DFT (LDA) gives La2AuZnSi2 (P-6m2) a formation energy of -0.75 eV per atom.
r²SCAN+rVV10 predicts that CuCo<sub>2</sub>Ni<sub>3</sub> (P-3m1, #164) has a formation energy of 0.10 eV per atom.
SevenNet-0 (machine-learned potential) predicts that Zn<sub>2</sub>CdMgS<sub>4</sub> (P-42m, #111) has a formation energy of -0.90 eV per atom.
DFT (LDA) gives SnTiS<sub>3</sub>Se (Pm, #6) a formation energy of -0.93 eV per atom.
PET-OMat-S (machine-learned potential) predicts that TaV<sub>2</sub>TiC<sub>4</sub> (R3m, #160) has a formation energy of -0.62 eV per atom.
DFT-PBEsol gives AlGe<sub>3</sub>C<sub>3</sub>N (Pm, #6) a formation energy of 0.02 eV per atom.
SevenNet-l3i5 (machine-learned potential) predicts that Cs2H2SSe (Pm) (remark: doubtful: it relaxed to a cell whose proportions differ from the given one's by over 8%) has a formation energy of -0.75 eV per atom.
MS1 gives Na2SnBr4 (Cmmm) a formation energy of -1.33 eV per atom.
DFT-r2SCAN predicts that cesium lead chloride (Cmcm, #63) has a formation energy of -1.78 eV per atom.
DFT-r2SCAN gives ZrTaRu2 (Fm-3m) a formation energy of -0.52 eV per atom.
DFT-HSE06 gives AuAg<sub>2</sub>K<sub>3</sub>Cl<sub>6</sub> (C2/m, #12) a formation energy of -1.29 eV per atom.
DFT-PBEsol gives CdBeGeTe<sub>4</sub> (I-4, #82) a formation energy of -0.19 eV per atom.
DFT (LDA) gives ZrTiHfS6 (zirconium titanium hafnium sulfide) (Cm) (remark: doubtful: it includes the strain energy of another functional's geometry) a formation energy of -1.58 eV per atom.
DFT-PBEsol predicts that SnPb3Ge8 (Cm) has a formation energy of 0.16 eV per atom.
DFT-r2SCAN gives CuAuZr<sub>2</sub> (P4/mmm, #123) a formation energy of -0.31 eV per atom.
RPA@r²SCAN predicts that W<sub>3</sub>Al (P4/mmm, #123) has a formation energy of 0.17 eV per atom.
PET-MAD-S 1.6 (machine-learned potential) gives Zn<sub>2</sub>AgMg<sub>3</sub> (P4/mmm, #123) a formation energy of -0.14 eV per atom.
LAK predicts that Co<sub>2</sub>Si<sub>3</sub>Ge (Pn-3m, #224) (remark: doubtful: it includes the strain energy of another functional's geometry) has a formation energy of -0.05 eV per atom.
vdW-DF3-opt1 predicts that ZrPtAl (P-62m) has a formation energy of -1.07 eV per atom.
DFT-r2SCAN predicts that InAl4Sb4As (Cm) has a formation energy of -0.31 eV per atom.
SCAN+rVV10 predicts that Nb3C (Immm) (remark: doubtful: it includes the strain energy of another functional's geometry) has a formation energy of -0.29 eV per atom.
optB88-vdW predicts that Hf2InN (P63/mmc) (remark: doubtful: it includes the strain energy of another functional's geometry) has a formation energy of -1.12 eV per atom.
DFT-r2SCAN gives Ag<sub>2</sub>NaCsTe<sub>2</sub> (P-3m1, #164) a formation energy of -0.72 eV per atom.
SevenNet-0 (machine-learned potential) gives MoWGe<sub>2</sub>Si<sub>2</sub> (Cm, #8) a formation energy of -0.31 eV per atom.
AM05 predicts that In<sub>3</sub>Ni<sub>3</sub>Pd<sub>2</sub> (P-62m, #189) (remark: doubtful: it includes the strain energy of another functional's geometry) has a formation energy of -0.14 eV per atom.
DFT-r2SCAN gives Ru2Ni (I4/mmm) a formation energy of 0.16 eV per atom.
DFT-r2SCAN gives AlIn<sub>2</sub>AgF<sub>6</sub> (Fm-3m, #225) a formation energy of -2.49 eV per atom.
DFT-PBEsol predicts that Ni<sub>2</sub>PdIrGe<sub>2</sub> (P4mm, #99) has a formation energy of -0.36 eV per atom.
rVV10 predicts that AuCuS<sub>4</sub>Cl<sub>2</sub> (C2, #5) has a formation energy of -0.32 eV per atom.
DFT-HSE06 predicts that CuIr<sub>2</sub>Y<sub>2</sub> (Immm, #71) has a formation energy of -0.74 eV per atom.
DFT-r2SCAN predicts that In<sub>3</sub>Nb<sub>2</sub>HfTi<sub>6</sub> (Cmmm, #65) has a formation energy of -0.17 eV per atom.
LAK gives PtCa<sub>4</sub> (Pm-3m, #221) a formation energy of -0.49 eV per atom.